| crystal | case | method | substitution energy E_sub [eV] |
|---|---|---|---|
| baddeleyite TiO2 | Lu_Ti, 1-in-8 replacement | PET-OMat-S (machine-learned potential) | 0.32 |